Be3MgO4(010) surface [Cm], 4.3 Å thick layer by DFT (PBE) → ionization energy 5.74 eV
Bi3AsSb4Se6Te6 [Pm] by PBE+D3(BJ) → calculated density 6.947 g cm⁻³, average nearest-neighbor distance 2.920 Å, lattice parameter a 7.222 Å, unit-cell parameter b 4.160 Å, length of lattice vector c 19.47 Å, lattice angle β of the conventional cell 97.09 deg
Cs2NF [Imm2], (100) surface, 7.4 Å film by DFT (PBEsol) → E_vac − E_CBM 3.43 eV
C49 zirconium disilicide by r2SCAN meta-GGA → DOS near EF (about ±0.4 eV) 0.227 states/eV per atom
Ga2AsCl(010) surface [Pmn2_1], 8.4 Å thick layer by DFT (PBEsol) (remark: doubtful: the cell's symmetry or starting geometry may have kept it from a lower structure) → average nearest-neighbor distance 2.475 Å, film thickness t from the outermost nuclear positions 8.289 Å, separation of the closest pair of atoms 2.421 Å
tarbuttite (HZn2PO5) by HSE03 → calculated max. energy gap near EF 5.112 eV, calculated HOMO-LUMO energy gap ΔEHL 5.112 eV
CSi2(110) surface [Imma], 6.4 Å thick layer by PET-OMat-S (machine-learned potential) → surface energy 1.15 J m-2
CaHfO2F2 [R3m], (11-20) surface, 5.5 Å film by DFT (PBEsol) → ionization energy 7.21 eV
Nb2CO2Se(100) surface [P2_1], 5.4 Å thick layer by HSE06@PBE → calculated bandgap energy 1.93 eV
NbTaAsP [Imm2] by DFT (PBEsol) → DOS near EF (about ±0.2 eV) 0.161 states/eV per atom, Hill-averaged shear modulus GH 110.5 GPa, Young's modulus (Voigt–Reuss–Hill average) 279.2 GPa
hcp cobalt(0001) surface, 7.9 Å thick layer by DFT (PBE) (remark: doubtful: it includes the strain energy of another functional's geometry) → surface energy 2.10 J m-2 [experiment: Co (β (HCP), P63/mmc): mean surface energy 2.1 J/m²]
BiMn2As(11-20) surface [P-6m2], 7.6 Å thick layer by DFT (PBEsol) → average nearest-neighbor distance 2.508 Å, film thickness t from the outermost nuclear positions 6.409 Å, separation of the closest pair of atoms 2.427 Å
zinc blende cadmium selenide(110) surface, 6.6 Å thick layer by DFT (PBE) → average nearest-neighbor distance 2.626 Å, film thickness t from the outermost nuclear positions 4.690 Å, separation of the closest pair of atoms 2.607 Å
ordered AlP0.5Sb0.5 [R3m] by r2SCAN meta-GGA (remark: doubtful: it includes the strain energy of another functional's geometry) → formation energy from the elements -0.41 eV atom⁻¹
Pt2S2SeTe [Pm], tellurium-site antimony (Sb(Te)), 1 of 8 replaced by DFT (PBE) (remark: doubtful: the average over energy may be far from the value at the Fermi level itself, and can even change the other way) → DOS near EF (about ±0.4 eV) 0.229 states/eV per atom
nickel monoaluminide (NiAl) [P2_13], (110) slab, 9.8 Å thick layer by DFT (PBE) → average nearest-neighbor distance 2.402 Å, film thickness t from the outermost nuclear positions 9.224 Å, separation of the closest pair of atoms 2.395 Å
1T-HfSe2 [P-3m1], sheet, 4 layers by HSE06 hybrid DFT → calculated bandgap energy 1.02 eV [experiment: bulk HfSe2 (P-3m1): band gap 1.13 eV]
Zr2N2O(001) surface [Pnma], 8.4 Å thick layer by DFT (PBEsol) → surface energy 2.06 J m-2
CrAlB3 [Cm], Ge substituting for B (site 2 of 3), 1 in 18 by DFT (PBEsol) → lattice parameter a 7.440 Å, unit-cell parameter b 2.968 Å, length of lattice vector c 4.811 Å, mean dopant–neighbour distance over the 3 closest atoms 2.046 Å, lattice volume change on a per-atom basis 4.160 %
Al4CuCdO8 [F-43m] by DFT (PBEsol) → mean atomic volume 10.1 Å³ per atom
Cs2HF(11-20) surface [R-3m], 4.4 Å thick layer by DFT (PBE) → surface energy 0.15 J m-2
Ga4InAs2P3 [P1] by r2SCAN meta-GGA (remark: doubtful: it includes the strain energy of another functional's geometry) → formation energy from the elements -0.46 eV atom⁻¹
VWS2Te2 [P-6m2], tellurium-site antimony (Sb(Te)), dopant: Sb, 12.5% by PBE+D3(BJ) → lattice parameter a 3.248 Å, length of lattice vector c 13.17 Å, mean dopant–neighbour distance over the 3 closest atoms 2.763 Å, lattice volume change on a per-atom basis -0.447 %
SnTiBa2O6 [Fm-3m], tin-site gallium (Ga(Sn)), 1 of 4 replaced by r2SCAN meta-GGA → lattice parameter a 8.106 Å, mean dopant–neighbour distance over the 6 closest atoms 2.058 Å, lattice volume change on a per-atom basis -0.949 %
ordered PdGe0.5Si0.5 [Pmc2_1] by LAK → DOS near EF (about ±0.4 eV) 0.240 states/eV per atom
In3P2As [P3m1], neutral As vacancy, 24-atom cell by HSE06 hybrid DFT → calculated max. energy gap near EF 0.466 eV, calculated HOMO-LUMO energy gap ΔEHL 0.000 eV
ruthenium ditelluride (RuTe2) [Pa-3], (001) slab, 12.8 Å thick layer by PET-MAD-S 1.6 (machine-learned potential) → surface energy 0.92 J m-2
Al2GaInO6 [R3], gallium-site tin (Sn(Ga)), 1 of 4 replaced by r2SCAN meta-GGA (remark: doubtful) → net μ_spin per cell 0.481 μ_B, largest single-site spin moment (m_max) 0.150 μ_B
RbKMg2F6 [P4/mmm], neutral K-on-Mg antisite, 30-atom cell by PBE+D3(BJ) → net μ_spin per cell 0.998 μ_B, largest single-site spin moment (m_max) 0.132 μ_B
LuLaS3(100) surface [P2_1/m], 20.6 Å thick layer by DFT (PBEsol) → ionization energy 5.59 eV
AlBN2 [Cm], Zn substituting for B (site 3 of 3), 16.7% Zn by PBE+D3 (remark: doubtful) → net μ_spin per cell 0.497 μ_B, largest single-site spin moment (m_max) 0.078 μ_B
aluminum nitride (AlN), (11-20) film, roughly 11 Å in thickness, outermost Al sites occupied by In by DFT (PBEsol) → ionization energy 5.17 eV